Computed values

WSe3 (#221) (+2.4% equibiaxial strain in (001), other strain components zero) was studied in DFT-PBEsol (remark: doubtful), where its frequency of the lowest Γ-point optical mode (negative values denote imaginary frequencies) equals -80.40 cm-1.